DFT-LDA gives Zr substituting for V in VFe4AlSi2 (space group R-3m) (1 in 4) (remark: doubtful: it includes the strain energy of another functional's geometry) a substitution energy E_sub of 1.04 eV.
LAK gives a P-for-S substitution (4-fold site) in Rh3S8 (space group R-3, rhombohedral) (1 in 24) (remark: doubtful: it includes the strain energy of another functional's geometry) a substitution energy E_sub of -1.09 eV.
PET-OMat-S (machine-learned potential) predicts that a Cd-for-Hf substitution in zircon-type HfO4Si (1 in 6) has a substitution energy E_sub of 11.85 eV.
MACE-MPA-0 (machine-learned potential) gives a Sn-for-Ti substitution in AgTi2 (space group I4/mmm, tetragonal) (1 in 18) a substitution energy E_sub of -0.11 eV.
DFT-LDA predicts that a Fe-for-Cu substitution in Al3Cu2 (space group P-3m1, trigonal) (1 in 12) (remark: doubtful: it includes the strain energy of another functional's geometry) has a substitution energy E_sub of -1.61 eV.
PET-OMat-S (machine-learned potential) gives a S-for-Sb substitution in Th3P4-type Sb4Th3 (1 in 16) a substitution energy E_sub of -1.26 eV.
DFT (PBEsol) gives an Y-for-Ca substitution in AgCaGe2 (space group Pnma, orthorhombic) (1 in 8) a substitution energy E_sub of -0.44 eV.
PET-OMAD-S (machine-learned potential) predicts that a Sc-for-Hf substitution in Cu3HfTi (space group P4/nmm, tetragonal) (1 in 8) has a substitution energy E_sub of -0.36 eV.
HSE06 hybrid DFT predicts that a Ni-for-Ir substitution in tetragonal IrV (1 in 16) (remark: doubtful: the cells may differ in a second way, such as a distortion that only some of them made, so their differences needn't come from the stated change) has a substitution energy E_sub of 0.42 eV.
r2SCAN meta-GGA predicts that a P-for-Te substitution (3-fold site) in AgInTe3Zr (space group P-1, triclinic) (1 in 18) (remark: doubtful) has a substitution energy E_sub of 0.68 eV.
r2SCAN+SOC gives a Te-for-Se substitution (site 1 of 4) in GeSe4Sn3 (space group Pm, monoclinic) (1 in 16) (remark: doubtful: it includes the strain energy of another functional's geometry) a substitution energy E_sub of 0.38 eV.
r2SCAN meta-GGA predicts that a Te-for-Al substitution in AlO3Sc perovskite (1 in 8) has a substitution energy E_sub of 11.57 eV.
HSE06 hybrid DFT predicts that P substituting for Ge (next to 2 Ge and 2 Sn) in SnGe (space group Cm) (1 in 18) has a substitution energy E_sub of 0.47 eV.
r2SCAN+rVV10 gives a P-for-Ti substitution in macedonite (O3PbTi) (1 in 8) (remark: doubtful: it relaxed to a cell whose proportions differ from the given one's by over 8%) a substitution energy E_sub of 5.55 eV.
r2SCAN meta-GGA predicts that a C-for-Ge substitution (next to 3 Si and 1 Sn) in Ge2Si5Sn (space group Pm, monoclinic) (1 in 8) has a substitution energy E_sub of 1.51 eV.
HSE06 hybrid DFT predicts that a Tl-for-In substitution in AlGaInSb3 (space group P2, monoclinic) (1 in 4) (remark: doubtful: it includes the strain energy of another functional's geometry) has a substitution energy E_sub of 0.66 eV.
HSE06 hybrid DFT predicts that Mg substituting for Al (site 1 of 3) in GaAl3Sb4 (space group Cc) (1 in 12) has a substitution energy E_sub of 0.70 eV.
DFT (PBEsol) gives a Pd-for-Co substitution in CoRuScZr (space group F-43m, cubic) (1 in 8) (remark: doubtful: the cells may be in different spin or electronic states, so their differences needn't come from the stated change) a substitution energy E_sub of -0.74 eV.
MS2 gives a P-for-N substitution (site 2 of 3) in Ba2N3V (space group Cmce, orthorhombic) (1 in 12) (remark: doubtful: it includes the strain energy of another functional's geometry) a substitution energy E_sub of 0.73 eV.
HSE06 hybrid DFT predicts that a Cd-for-In substitution (site 1 of 2) in Ag2In (space group P-62m, hexagonal) (1 in 9) (remark: doubtful: the k-mesh, or the interpolation on it, may be too coarse) has a substitution energy E_sub of -0.25 eV.
rev-vdW-DF2 gives a Sb-for-Mo substitution in MoNTa (space group P4/nmm, tetragonal) (1 in 8) (remark: doubtful: it includes the strain energy of another functional's geometry) a substitution energy E_sub of 3.46 eV.
r2SCAN meta-GGA predicts that Hf substituting for Ti in Ti2VMo2 (space group R-3m) (1 in 14) has a substitution energy E_sub of 0.43 eV.
DFT (PBEsol) gives a Cd-for-Al substitution in Heusler AlCu2Ti (1 in 8) a substitution energy E_sub of 0.84 eV.
r2SCAN+D4 predicts that a P-for-S substitution in AsCuIn2S2 (space group I-4m2, tetragonal) (1 in 10) has a substitution energy E_sub of 1.42 eV.
SOGGA11 gives a Si-for-Al substitution in AlCu3Y2Zn4 (space group P-4m2, tetragonal) (1 in 4) (remark: doubtful: it includes the strain energy of another functional's geometry) a substitution energy E_sub of 0.14 eV.
PET-OMat-S (machine-learned potential) gives a Li-for-Ni substitution in Ni2Si2Zr (space group I4/mmm, tetragonal) (1 in 10) a substitution energy E_sub of 0.81 eV.
r2SCAN+SOC predicts that a Pb-for-Li substitution (site 1 of 2) in HLi3O4Te (space group P21/m, monoclinic) (1 in 12) (remark: doubtful: it includes the strain energy of another functional's geometry) has a substitution energy E_sub of 4.55 eV.
r2SCAN+rVV10 predicts that an Os-for-Ru substitution in CaO4Ru (space group I41/amd, tetragonal) (1 in 8) has a substitution energy E_sub of -0.26 eV.
DFT (PBEsol) predicts that a Ti-for-vanadium substitution in VW2 (space group I4/mmm, tetragonal) (1 in 9) has a substitution energy E_sub of 0.22 eV.
DFT-LDA predicts that a P-for-N substitution in CCr3N (space group Cmcm, orthorhombic) (1 in 6) (remark: doubtful: it includes the strain energy of another functional's geometry) has a substitution energy E_sub of 3.69 eV.
HSE06 hybrid DFT predicts that a Rh-for-Ir substitution (4-fold site) in BaIr2Sn2 (space group Cmme, orthorhombic) (1 in 12) has a substitution energy E_sub of -0.64 eV.
DFT (PBEsol) gives a C-for-Ge substitution (next to 2 Ge and 2 Si) in Ge4Si5Sn3 (space group Pm, monoclinic) (1 in 8) a substitution energy E_sub of 2.76 eV.